Calculated properties

Crystal & Symmetry & System & Method & Result \\
\hline
Co₄In₃Pd₂Sc₃(116) slab & I4/mmm, No. 139 & - & r2SCAN & surface formation energy 1.56 J m-2 \\
GaMn₂Ni₃ & P6₃/mmc, No. 194 & double counting: fixed, bands: r2scan, kelvin: 600 & r2SCAN+DMFT at 600 K with a fixed double counting & magnetic-ion character at the poorer band edge in DMFT, set to 0 if gapless or if a wide band determines the gap 0.00 %; DMFT average long-lived local moment per Mn atom 3.67 μB \\
orthorhombic CaFeO₃ & - & - & r2SCAN+U & bulk modulus B0 172 GPa \\
MoAgSi2 & C2/m & - & r2SCAN & density 7.10 g/cc; formation energy with respect to competing phases 244 meV atom⁻¹; cohesive energy of the solid 4.57 eV per atom; N(EF) 0.41 per eV per atom \\